Simulation summary

Crystal; Space group; System; Functional; Remark; Result
B1 LaTe; -; (110) surface plane, terminated by LaTe over LaTe; r2SCAN+rVV10; -; WF 2.7 eV
ordered Sn0.5Ge0.5Te; #160; substitutional In on the Sn site; HSE06; -; "acceptor ionization energy (-1/0) 0.00 eV; (-1/0) level's depth below the conduction band minimum 0.28 eV"
Sc3GaN; #221; Pt at infinite dilution; r2SCAN; it replaces Ga; "E_sol at the solubility limit -0.04 eV; misfit volume ΔV -0.4 Å³ per solute atom"
C2H4CuN8O2; #2; (010) surface plane, terminated by NH over N; r2SCAN+rVV10; -; surface energy γ 0.3 J/m2
La2Co3NiP4; #115; (001) surface plane, terminated by half a plane of P over La; r2SCAN; -; WF 3.9 eV
SnTe; #62; substitutional Sb on the Te site, in the growth environment that most promotes this defect; r2SCAN+rVV10 with HSE06 band edges; -; "energy of formation for net charge +1 with the electron chemical potential at the VBM 1.16 eV; energy of formation for net charge 0 with the electron chemical potential at the VBM 0.62 eV; energy of formation for net charge -1 with the electron chemical potential at the VBM 0.63 eV"
monoclinic HfO2; #14; pair made of Li at an interstitial site and substitutional In on the Hf site; HSE06; -; "spin magnetic moment in the +1 charge state 1 μ_B; spin magnetic moment in the 0 charge state 0 μ_B"
Ba2PdIn; #160; -; r2SCAN+rVV10; -; "nearest-neighbour Pd–In distance 2.75 Å; nearest-neighbour Ba–Pd distance 3.45 Å; nearest-neighbour Ba–In distance 3.48 Å"